{"compound": "AgBi₂F₈", "space_group": "C2/m", "method": "PBEsol", "density of states N(E) averaged over approximately E_F ± 0.4 eV [states/eV per atom]": 0.330, "Hill shear modulus [GPa]": 24.25, "modulus of elasticity (Hill average) [GPa]": 62.73, "Poisson's ratio (Voigt–Reuss–Hill average)": 0.294, "polycrystalline longitudinal sound velocity [km/s]": 3.325, "v_t (polycrystal) [km/s]": 1.797}
{"compound": "HfPd₂Si₂", "space_group": "I4/mmm", "system": "(100) facet, 3.9 Å thick film", "method": "HSE06", "remark": "doubtful: it includes the strain energy of another functional's geometry", "surface energy σ [J/m^2]": 1.65}
{"compound": "TiV2NiSi2", "space_group": "R-3m", "method": "SevenNet-l3i5 (machine-learned potential)", "formation energy from the elements [eV per atom]": -0.06}
{"compound": "Mg3Ir2Ag", "system": "(110) film, about 11 Å thick (on the ordered crystal's own axes), with Pd for the outermost Ag", "method": "PBEsol", "density of states N(E) averaged over approximately E_F ± 0.2 eV [states/eV per atom]": 0.513}